optB88-vdW//rev-vdW-DF2 run on Ru(CH2CHCH2)(CH2CHCH)/Ru(0001) adsorption system (remark: the same calculation in rev-vdW-DF2 missed its lab check) finished: formation energy E_f with respect to solid ruthenium and gaseous CH4 and H2 = 4.92 eV
RPBE//rev-vdW-DF2 run on Mo(CH2CCH2)Cp(CO)2 adsorbed on Mo(321) (remark: the same calculation in rev-vdW-DF2 missed its lab check) finished: formation energy relative to Mo(s), CH4(g), H2O(g) and H2(g) = 11.43 eV
r²SCAN+rVV10//rev-vdW-DF2 run on adsorbed MoO(HCl)(NH2)Cl on β-phase Mo2N(001) with a mixed Mo–N termination (remark: the same calculation in rev-vdW-DF2 missed its lab check; some starts fell apart, so it may be short-lived) finished: ΔEf (vs. Mo(s), HCl(g), NH3(g), H2O(g), H2(g)) = -4.05 eV
RPBE//rev-vdW-DF2 run on MoBr2 adsorbed on the O-precovered (12.1 nm⁻²), Si-terminated (112) surface of tetragonal MoSi2, 1.24 nm² cell (remark: the same calculation in rev-vdW-DF2 missed its lab check on clean surfaces; the surface itself rearranges; a bond is so stretched that an adsorbate may be little more than its pieces; the layer has a lower arrangement that the search missed; may include a further rebuilding of the surface) finished: formation energy E_f with respect to solid molybdenum and gaseous HBr and H2 = -0.15 eV, adsorption energy relative to that on the clean surface (positive = destabilized) = 2.44 eV
HISS run on peroxide-type STH defect (q = +2) in a-InGaZnO4 (3 K/ps quench), on atoms within a few Å of an O site at the top of the valence band, originally bonded to Ga at 1.82 Å, Zn at 1.98 Å, Zn at 2.02 Å, Zn at 2.11 Å, Fermi level at the conduction band minimum, against the perfect film (remark: a learned potential made the glass; not checked against measurements, and a related check on crystals missed; one site in one model) finished: E_f (q = +2) = 4.30 eV
DFT (r2SCAN) run on nitrogen-on-oxygen substitutional defect in amorphous indium-gallium-zinc oxide (In:Ga:Zn molar ratio of 1:4:1), at an O site originally bonded to Ga at 1.81 Å, Ga at 1.87 Å, Zn at 1.94 Å, Fermi level at the conduction band minimum, against ½N2 and ½O2 (remark: a learned potential made the glass; not checked against measurements, and a related check on crystals missed; one site in one model) finished: E_f (q = +1) = 5.80 eV, E_f (q = -1) = 3.88 eV
hybrid DFT (HSE06) run on O vacancy near the interface of SiO2 on Si-strained Si0.5Ge0.5(001), 4.5 Å into the amorphous SiO2 from interface 2, at a site bonded to 2 Si, Fermi level at the VBM of Si0.5Ge0.5, against O2 molecules (remark: one site in one model; not converged with the cell's size; not checked against measurements) finished: E_f (q = +2) = 8.54 eV
DFT (r2SCAN) run on O vacancy near the interface of SiO2 on the polar faces of GaN, 0.7 Å into the amorphous SiO2 from interface 1, the Ga face, (0001), of GaN against SiO2, at a site bonded to 2 Ga + 1 Si, Fermi level at the VBM of GaN, against O2 molecules (remark: one site in one model; includes a wider rearrangement of the stack; not checked against measurements) finished: E_f (q = -2) = 10.74 eV
r²SCAN+rVV10//rev-vdW-DF2 run on CH3C(CH)CH/W(110) adsorption system (remark: the same calculation in rev-vdW-DF2 missed its lab check) finished: formation energy with CH4(g) and H2(g) as reference states = 2.03 eV
RPBE//rev-vdW-DF2 run on SiCl2F on Si-terminated tetragonal WSi2(112) (remark: the same calculation in rev-vdW-DF2 missed its lab check; some starts fell apart, so it may be short-lived) finished: formation energy w.r.t. HF(g) + SiH4(g) + HCl(g) + H2(g) = -3.07 eV
optB88-vdW//rev-vdW-DF2 run on CF3C(O)2CC(CF3)O adsorbed on Rh(211) (remark: the same calculation in rev-vdW-DF2 missed its lab check) finished: formation energy w.r.t. H2O(g) + CH4(g) + HF(g) + H2(g) = 9.27 eV
DD-PBE0 run on O interstitial in amorphous In-Ga-Zn-O (In:Ga:Zn = 1:1:2), at a site where it rests at charge 0 as a peroxide ion, with O bonded to Ga at 1.96 Å, Zn at 2.06 Å, and O bonded to Ga at 1.88 Å, Zn at 1.93 Å, Fermi level at the conduction band minimum, against ½O2 (remark: a learned potential made the glass; not checked against measurements, and a related check on crystals missed; one site in one model) finished: E_f (q = 0) = 1.09 eV, E_f (q = -2) = -2.55 eV
HSE06 (relaxed in HSE06) run on substitutional fluorine impurity (F_O) in an amorphous oxide of In and Ga in the atomic ratio 3:1, at an O site originally bonded to In at 2.14 Å, In at 2.19 Å, In at 2.28 Å, Fermi level at the conduction band minimum, against ½F2 and ½O2 (remark: a learned potential made the glass; not checked against measurements; one site in one model) finished: E_f (q = +1) = -1.58 eV, E_f (q = -1) = 1.70 eV
r²SCAN+rVV10//rev-vdW-DF2 run on IrH(PF3)3 adsorbed on Ir(111) (remark: the same calculation in rev-vdW-DF2 missed its lab check) finished: formation energy relative to Ir(s), HF(g), PH3(g) and H2(g) = -9.60 eV
RPBE//rev-vdW-DF2 run on Al(CH3)2 adsorbed on Al-terminated θ-CuAl2(001) precovered with 15.7 Al per nm², 1.46 nm² cell (remark: the same calculation in rev-vdW-DF2 missed its lab check on clean surfaces) finished: formation energy E_f with respect to solid aluminum and gaseous CH4 and H2 = 1.20 eV, adsorption energy relative to that on the clean surface (positive = destabilized) = -0.19 eV
DFT (r2SCAN) run on interstitial O2 in amorphous In-Zn-O (In:Zn = 1:5), at a site beside a void where it rests at charge 0 as a triplet O2 molecule, with O bonded to no metal, and O bonded to Zn at 2.34 Å, Fermi level at the conduction band minimum, against O2 gas (remark: a learned potential made the glass; not checked against measurements, and a related check on crystals missed; without dispersion; one site in one model; includes a lasting rearrangement of the glass) finished: E_f (q = 0) = 0.95 eV, E_f (q = -1) = 0.13 eV, E_f (q = -2) = 0.68 eV
DFT (r2SCAN) run on O interstitial in amorphous In-Ga-Zn-O (In:Ga:Zn = 4:1:1), at a site where it rests at charge 0 as a peroxide ion, with O bonded to Zn at 2.01 Å, In at 2.21 Å, In at 2.65 Å, and O bonded to In at 2.20 Å, In at 2.26 Å, Fermi level at the conduction band minimum, against ½O2 (remark: a learned potential made the glass; not checked against measurements, and a related check on crystals missed; one site in one model) finished: E_f (q = -2) = -0.23 eV
r²SCAN+rVV10//rev-vdW-DF2 run on CH3CH(CH)NC(CH3)NCH(CH3)CH3/Co(0001) adsorption system (remark: the same calculation in rev-vdW-DF2 missed its lab check) finished: E_f [CH4(g)/NH3(g)/H2(g) reference] = 7.05 eV
HISS run on an interstitial N2 molecule in amorphous In-Ga oxide (In:Ga = 1:5), at a site beside a void where it rests at charge 0 as an N2 molecule, with N bonded to no metal, and N bonded to no metal, Fermi level at the conduction band minimum, against N2 gas (remark: a learned potential made the glass; not checked against measurements; without dispersion; one site in one model) finished: E_f (q = 0) = 1.81 eV
RPBE run on the Cu vacancy on fcc Cu(110), ideal cut (remark: not checked against measurements) finished: energy of formation, E_f, measured from the bulk = 0.27 eV
RPBE//rev-vdW-DF2 run on CH2C adsorbed on the Si-terminated TiSi(210) surface (b < c < a) (remark: the same calculation in rev-vdW-DF2 missed its lab check) finished: formation energy with CH4(g) and H2(g) as reference states = 2.93 eV
r²SCAN+rVV10//rev-vdW-DF2 run on CH3CCH3 adsorbed on Co/Si-terminated CoSi(100) (remark: the same calculation in rev-vdW-DF2 missed its lab check; the slab's lower magnetic state isn't used) finished: formation energy with CH4(g) and H2(g) as reference states = 1.93 eV
optB88-vdW//rev-vdW-DF2 run on surface ring cyclo[CH2CH2CHCHCH] on Si-terminated IrSi(011) (in the setting with b < a < c) (remark: the same calculation in rev-vdW-DF2 missed its lab check) finished: formation energy with CH4(g) and H2(g) as reference states = 3.76 eV
HISS run on Cl_O in a-In2O3, at an O site originally bonded to In at 2.06 Å, In at 2.13 Å, In at 2.21 Å, In at 2.44 Å, Fermi level at the conduction band minimum, against ½Cl2 and ½O2 (remark: a learned potential made the glass; not checked against measurements; one site in one model) finished: E_f (q = +1) = 1.74 eV